Computed values

According to a photovoltaic cell's simulation (drift-diffusion, with HSE06's gap and AMSET on r2SCAN's bands), Ga<sub>2</sub>CuAsTe<sub>2</sub> [I-4m2] has a cell efficiency under the lamp of 1.84 %, a fill factor under the lamp of 39 %, a short-circuit current per watt under the lamp of 455 mA/W and an open-circuit voltage under the lamp of 0.10 V.
According to a photovoltaic cell's simulation (drift-diffusion, with HSE06's gap and AMSET on r2SCAN's bands), Al<sub>4</sub>ZnAs<sub>4</sub>Se [Pmn2<sub>1</sub>] (light: lamp, lifetime: 1, gap: HSE06, bands: semilocal) has a cell efficiency under the lamp of 2.98 %, an open-circuit voltage under the lamp of 1.05 V, a short-circuit current per watt under the lamp of 36 mA/W and a fill factor under the lamp of 80 %.
According to a photovoltaic cell's simulation (drift-diffusion, with HSE06's gap and AMSET on r2SCAN's bands), Cd<sub>2</sub>Mg<sub>2</sub>Te<sub>3</sub>Se [Cm] (light: lamp, lifetime: 1, gap: HSE06, bands: semilocal) has a cell efficiency under the lamp of 24.8 %, an open-circuit voltage under the lamp of 0.92 V, a short-circuit current per watt under the lamp of 349 mA/W and a fill factor under the lamp of 77 %.
According to a photovoltaic cell's simulation (drift-diffusion, with HSE06's gap and AMSET on r2SCAN's bands), ZnTe [F-43m] has a cell efficiency under the lamp of 17.5 %, a fill factor under the lamp of 81 %, a short-circuit current per watt under the lamp of 197 mA/W and an open-circuit voltage under the lamp of 1.10 V.
At the a photovoltaic cell's simulation (drift-diffusion, with HSE06's gap and AMSET on r2SCAN's bands) level, Cd2ZnS3 [Cmc21] (light: lamp, lifetime: 1, gap: HSE06, bands: semilocal) shows a cell efficiency under the lamp of 5.3 %, an open-circuit voltage under the lamp of 1.46 V, a short-circuit current per watt under the lamp of 44 mA/W and a fill factor under the lamp of 84 %.
According to a photovoltaic cell's simulation (drift-diffusion, with G0W0's gap and AMSET on r2SCAN's bands), chalcopyrite CdSiAs2 [I-42d] (light: lamp, lifetime: 1, gap: G0W0, bands: semilocal) has a cell efficiency under the lamp of 21.4 %, an open-circuit voltage under the lamp of 0.62 V, a short-circuit current per watt under the lamp of 470 mA/W and a fill factor under the lamp of 74 %.
At the a photovoltaic cell's simulation (drift-diffusion, with HSE06's gap and AMSET on r2SCAN's bands) level, ilmenite-type SnTiO<sub>3</sub> shows a cell efficiency under the lamp of 5.97 %, a fill factor under the lamp of 73 %, a short-circuit current per watt under the lamp of 132 mA/W and an open-circuit voltage under the lamp of 0.62 V.
According to a photovoltaic cell's simulation (drift-diffusion, with G0W0's gap and AMSET on r2SCAN's bands), RuSi<sub>4</sub>P<sub>4</sub> [P1] (light: lamp, lifetime: 1, gap: G0W0, bands: semilocal) has a cell efficiency under the lamp of 3.82 %, an open-circuit voltage under the lamp of 0.83 V, a short-circuit current per watt under the lamp of 60 mA/W and a fill factor under the lamp of 77 %.